Computed values

With PBEsol0, we obtain for Na7PbLi8S8 (Cm) (far pair) a theoretical widest gap near the Fermi level of 2.130 eV and a theoretical gap between filled and empty levels of 1.734 eV.